Formula & Case & Theory & Remark & O 1s chemical shift referenced to the substrate's own O 1s line [eV] & O 1s final-state shift vs. the substrate line [eV] \\
\hline
pristine hexagonal La₂O₃(0001) & surface O atom (bonded to 3 La, and to Si of the adsorbate; 0.5 Å above the adsorbate-free surface's top heavy atom) beside the adsorbed product of the step SiMe3(NMe2) → SiMe3* + NMe2*, coverage 0.83 per nm² & r2SCAN ΔSCF on r2SCAN+rVV10 geometries & its lab check passed, but had no case like this; the substrate's O line converged slowly; the product may have lower forms; a little less sure, as it converged slowly & 2.03 & 0.81 \\